Computed values

At the r²SCAN+rVV10 with HSE06 band edges level, a SiGe (110)/KZnF3 (100) junction, lattice match 2 shows a valence band step from the substrate to the film of 3.53 eV and a conduction band step from the substrate to the film of -1.84 eV. At the r²SCAN+rVV10 with HSE06 band edges level, a LaCuOSe (102)/InP (110) junction shows a valence band step from the substrate to the film of 0.183 eV and a conduction band step from the substrate to the film of 1.43 eV. According to r²SCAN+rVV10, δ-NbN (100)/hexagonal BN (0001) (remark: this method failed a lab check: work of separation) has a separation work of 0.493 J m-2. At the r²SCAN+rVV10 level, Sb2Se3 (101)/BaZrN2 (001) shows a separation work of 0.465 J m-2, a minimum atom–atom distance between film and substrate of 3.09 Å and an interface dipole Δ of 2.47 eV. At the r²SCAN+rVV10 with HSE06 band edges level, a RbO (011)/SnO2 (100) junction shows a valence band step from the substrate to the film of 2.75 eV and a conduction band step from the substrate to the film of 3.39 eV. At the r²SCAN+rVV10 with HSE06 band edges level, the 2D heterostructure BiClTe/antimonene shows a conduction band step from the bottom layer to the top layer of -0.998 eV. According to r²SCAN+rVV10, Cu (100)/HoN (100) has a minimum atom–atom distance between film and substrate of 2.04 Å and an interface dipole Δ of 1.65 eV. At the r²SCAN+rVV10 with HSE06 band edges level, a SrMg2Sb2 (0001)/BaZrO3 (110) junction shows a valence band step from the substrate to the film of 3.60 eV and a conduction band step from the substrate to the film of 0.217 eV.